Q: What does PBEsol ΔSCF on r²SCAN+rVV10 geometries give for a C atom (in C6H18HfN3; bonded to 3 H and C; one of 2 alike) of the adsorbed product of the step O-Hf(NEtMe)3* + NH3 → O-Hf(NH2)(NEtMe)2* + HNEtMe (earlier: Hf(NEtMe)4 binds at O-H and loses NEtMe as HNEtMe) on silanol-terminated SiO2 (α-cristobalite, (101) face) with 4.9 single ≡Si–OH sites per nm² (adsorbed at a surface density of 0.61 × 10¹⁴ per cm²) (remark: not checked against measurements; the product may have lower forms)?
A: The C 1s photoelectron peak shift on the binding-energy scale, taking C bonded to 3 H and one C in vapor-phase TEMAH as zero is -0.35 eV.

Q: What does PBEsol ΔSCF on HSE06 geometries give for a C atom (bonded to 1 C at 1.67 Å and 3 Si at 1.89 to 1.92 Å; 0.0 Å from the defect's centre; at the interface at the Si face (0001) of 4H-SiC) at a C dangling bond (backed by three Si, a C adatom over a second-layer C) (charge +1; at the interface at the Si face (0001) of 4H-SiC) in a stack of 4H-SiC substrate with its polar faces covered by nitrided SiO2 (remark: atoms' shifts narrowly missed their lab check; one small model of the interface)?
A: The ΔEB(C 1s) relative to the same atom in the defect-free system is 1.59 eV, the C 1s binding-energy shift excluding final-state screening, vs. the same atom with no defect is 1.71 eV and the C 1s chemical shift due to final-state effects, relative to the same atom in the defect-free system is -0.12 eV.

Q: What does RPBE ΔSCF on r²SCAN+rVV10 geometries give for a C atom (in C9H9O3Ru; bonded to 2 H, C and Ru; C-C 1.43 Å, C-Ru 2.18 Å) of the adsorbed product of the step Ru(dmbd)(CO)3 → C9H9O3Ru* + H* (Ru(dmbd)(CO)3 dissociates at a C-H bond of one of the diene's methyls; dmbd = 2,3-dimethylbutadiene) on adsorbate-free Pt (111) facet (adsorbed at a surface density of 0.94 × 10¹⁴ per cm²) (remark: not checked against measurements; the program warned about the relaxation's electronic state; the product may have lower forms; a charge-transfer final state, so the main line may lie higher)?
A: The core-level C 1s binding-energy shift (relative to C bonded to 2 H, C and Ru in gaseous Ru(dmbd)(CO)3, after adding the adsorbate-free surface's work function) is -0.26 eV.

Q: What does PBEsol ΔSCF on r²SCAN+rVV10 geometries give for a C atom (bonded to O and 2 C, and to Si of the surface) of intact adsorbed hexafluoroacetylacetone (enol) on clean NiSi(010) surface (indexed in Pnma with b as the shortest axis) (adsorbed at a surface density of 0.89 × 10¹⁴ per cm²) (remark: not checked against measurements; the thin slab distorts; the surface is metastable, as it has a lower form)?
A: The core-level C 1s binding-energy shift (relative to C bonded to O and 2 C in gaseous Hhfac, 1.31, 1.36 and 1.52 Å from its heavy neighbours, after adding the adsorbate-free surface's work function) is -2.96 eV.

Task: estimate the r²SCAN ΔSCF on r²SCAN+rVV10 geometries result for a C atom (in C2H3; bonded to 2 H and C, and to Ru of the surface) of reacted C2H2 (turned into C2H3 (with H from the slab, on Ru)) on Ru(0001), with a full layer of H in fcc hollows (coverage 0.99 per nm²) (remark: not checked against measurements; other products may be lower).
Answer: shift in carbon 1s binding energy from that of carbon bonded to hydrogen and carbon in C2H2 vapour, once the work function of the surface without the adsorbate is added -2.73 eV, initial-state part of the C 1s shift (relative to C bonded to H and C in gaseous C2H2, after adding the adsorbate-free surface's work function) 1.39 eV and final-state (screening) part of the C 1s shift (relative to C bonded to H and C in gaseous C2H2, after adding the adsorbate-free surface's work function) -4.12 eV

Q: What does HSE06 ΔSCF on r²SCAN+rVV10 geometries give for a C atom (bonded to H, O and 2 C) of intact adsorbed AlMe2(OiPr) on Si(100)-(2×1), with one OH and one H on each dimer, and every OH on the same side of the row (coverage 0.85 per nm²) (remark: not checked against measurements)?
A: The C 1s XPS chemical shift vs. C bonded to H, O and 2 C in gaseous dimethylaluminium isopropoxide is -1.45 eV.

Task: estimate the r²SCAN ΔSCF on r²SCAN+rVV10 geometries result for a C atom (bonded to 2 C and N) of intact adsorbed aniline on clean monoclinic ZrO2(-111) slab (adsorbed at a surface density of 0.75 × 10¹⁴ per cm²) (remark: not checked against measurements).
Answer: C 1s binding energy shift vs. C bound to N and 2 C in gaseous aniline -0.11 eV, initial-state part of the C 1s shift (relative to C bonded to N and 2 C in gaseous aniline) 1.20 eV and final-state (screening) part of the C 1s shift (relative to C bonded to N and 2 C in gaseous aniline) -1.31 eV

Q: What does RPBE ΔSCF on r²SCAN+rVV10 geometries give for a C atom (in C4H9S; bonded to 2 H, C and S) of reacted BuSH (split into C4H9S (on Mo) and H (on Mo)) on bare Mo(110) (coverage 0.89 per nm²) (remark: not checked against measurements; other products may be lower)?
A: The core-level C 1s binding-energy shift (relative to C bonded to 2 H, C and S in gaseous BuSH, after adding the adsorbate-free surface's work function) is -1.96 eV.

Q: What does PBEsol ΔSCF on r²SCAN+rVV10 geometries give for a C atom (in C10H14IrO4; bonded to O and 2 C; one of 4 alike) of the adsorbed product of the step N-H* + Ir(acac)3 → N-Ir(acac)2* + Hacac on (0001) face of beta-Si3N4 bearing 6.0 NH2 and 6.0 NH species per square nanometre (adsorbed at a surface density of 0.67 × 10¹⁴ per cm²) (remark: not checked against measurements; the product may have lower forms; less sure, as electrons probably drifted into a level that the hole pulls down)?
A: The core-level C 1s binding-energy shift (relative to C bonded to O and 2 C in gaseous Ir(acac)3) is -0.94 eV.

Q: What does PBEsol ΔSCF on r²SCAN geometries give for the H interstitial (H_{i}) in diamond (carbon) (charge -1, atom: C with 1 H at 1.16 Å and 3 C at 1.47 Å, 1.2 Å from the defect) (remark: such values missed their lab check; it made C-H's shift too negative)?
A: The C 1s XPS chemical shift relative to the defect-free host is -3.79 eV.

Task: estimate the HSE06 ΔSCF on r²SCAN+rVV10 geometries result for a C atom (in C4H12NSi; bonded to 3 H and Si; one of 2 alike) of reacted SiMe3(NMe2) (split into C4H12NSi (on Al and N) and CH3 (on Al)) on clean AlN(10-10) (adsorbed at a surface density of 1.08 × 10¹⁴ per cm²) (remark: not checked against measurements; other products may be lower).
Answer: XPS chemical shift of C 1s with respect to C bonded to 3 H and one Si in gaseous (dimethylamino)trimethylsilane -0.46 eV

Task: estimate the r²SCAN ΔSCF on r²SCAN+rVV10 geometries result for a C atom (bonded to 3 H and Si; one of 2 alike) of intact adsorbed SiMe2(NMe2)2 on bare W(110) (coverage 0.88 per nm²) (remark: not checked against measurements; at best metastable, as a reacted form is lower).
Answer: ΔBE(C 1s) vs. C bonded to 3 H and Si in Me2Si(NMe2)2(g) after adding Φ of the adsorbate-free surface -0.03 eV, initial-state part of the C 1s shift (relative to C bonded to 3 H and Si in gaseous SiMe2(NMe2)2, after adding the adsorbate-free surface's work function) 2.24 eV and final-state (screening) part of the C 1s shift (relative to C bonded to 3 H and Si in gaseous SiMe2(NMe2)2, after adding the adsorbate-free surface's work function) -2.27 eV

Task: estimate the r²SCAN ΔSCF on r²SCAN+rVV10 geometries result for a C atom (bonded to H and 2 C) of intact adsorbed acetylacetone (enol) on a-Al2O3 with OH coverage of 7.2 nm⁻² (adsorbed at a surface density of 0.90 × 10¹⁴ per cm²) (remark: not checked against measurements; one small patch, and a learned potential made the glass; the surface is metastable, as it has a lower form).
Answer: chemical shift ΔEb of the C 1s photoelectron line, taking C attached to H and 2 other C in gaseous acetylacetone as zero 0.29 eV, initial-state part of the C 1s shift (relative to C bonded to H and 2 C in gaseous Hacac) 1.12 eV and final-state (screening) part of the C 1s shift (relative to C bonded to H and 2 C in gaseous Hacac) -0.83 eV

Q: What does HSE06 ΔSCF on r²SCAN+rVV10 geometries give for a C atom (bonded to H and 2 N) of intact adsorbed imidazole on a-HfO2 with OH coverage of 6.7 nm⁻² (adsorbed at a surface density of 0.84 × 10¹⁴ per cm²) (remark: not checked against measurements; one small patch, and a learned potential made the glass)?
A: The core-level C 1s binding-energy shift (relative to C bonded to H and 2 N in gaseous imidazole) is -0.69 eV.

Task: estimate the r²SCAN ΔSCF on r²SCAN+rVV10 geometries result for a C atom (bonded to 2 H and 2 C; one of 2 alike) of intact adsorbed BuSH on adsorbate-free Cu (111) facet (adsorbed at a surface density of 1.14 × 10¹⁴ per cm²) (remark: not checked against measurements; the hole is probably overscreened in this small cell).
Answer: core-level C 1s binding-energy shift (relative to C bonded to 2 H and 2 C in gaseous BuSH, 1.52 and 1.53 Å from its heavy neighbours, after adding the adsorbate-free surface's work function) -0.86 eV and final-state (screening) part of the C 1s shift (relative to C bonded to 2 H and 2 C in gaseous BuSH, 1.52 and 1.53 Å from its heavy neighbours, after adding the adsorbate-free surface's work function) -1.82 eV

Q: What does RPBE ΔSCF on r²SCAN+rVV10 geometries give for a C atom (in CH3; bonded to 3 H, and to Si of the surface) of reacted AlMe2Cl (split into CH3AlCl (on Co and Si) and CH3 (on Si)) on CoSi2(111) without adsorbates, its outer trilayer consisting of one Co plane between two Si planes (adsorbed at a surface density of 0.91 × 10¹⁴ per cm²) (remark: not checked against measurements; other products may be lower)?
A: The ΔEB(C 1s) relative to C bound to 3 H and Al in gaseous Me2AlCl, after adding the work function Φ of the adsorbate-free surface is -1.52 eV.

Task: estimate the PBEsol ΔSCF on r²SCAN+rVV10 geometries result for a C atom (in C7H10Pt; bonded to H and 2 C, and to 2 Co of the surface) of reacted Pt(MeCp)Me3 (split into C7H10Pt (on Co) and 2 × CH3 (on Co)) on bare Co(0001) (coverage 1.19 per nm²) (remark: not checked against measurements; other products may be lower).
Answer: core-level C 1s binding-energy shift (relative to C bonded to H, 2 C and Pt in gaseous Pt(MeCp)Me3, 1.41, 1.43 and 2.33 Å from its heavy neighbours, after adding the adsorbate-free surface's work function) -0.88 eV

Q: What does RPBE ΔSCF on r²SCAN+rVV10 geometries give for a C atom (bonded to 3 H and C; one of 3 alike) of intact adsorbed AlEt3 on clean NiAl(110) (adsorbed at a surface density of 1.08 × 10¹⁴ per cm²) (remark: not checked against measurements; the hole is probably overscreened in this small cell; a charge-transfer final state, so the main line may lie higher)?
A: The core-level C 1s binding-energy shift (relative to C bonded to 3 H and C in gaseous AlEt3, after adding the adsorbate-free surface's work function) is -1.16 eV.

Task: estimate the HSE06 ΔSCF on r²SCAN+rVV10 geometries result for a C atom (in C3H7O2; bonded to 3 H and C) of reacted EtCOOH (turned into C3H7O2 (with H from the slab, on Si)) on H-terminated Si0.5Ge0.5(100)-(2×1) (one H per dimer atom) (adsorbed at a surface density of 0.82 × 10¹⁴ per cm²) (remark: not checked against measurements; one random arrangement of the alloy; other products may be lower).
Answer: core-level C 1s binding-energy shift (relative to C bonded to 3 H and C in gaseous EtCOOH) -1.17 eV

Task: estimate the HSE06 ΔSCF on r²SCAN geometries result for the vacancy-vacancy pair (V_{C}–V_{C}) in 4H-silicon carbide (4H polytype, charge 0, on the C site with 4 Si at 1.89 Å, atom: C with 4 Si at 1.87 to 1.93 Å, 3.0 Å from the defect) (remark: such values missed their lab check).
Answer: C 1s core-level shift relative to the same site in the perfect crystal 0.23 eV and C 1s core-level shift with respect to the site-averaged pristine bulk value 0.26 eV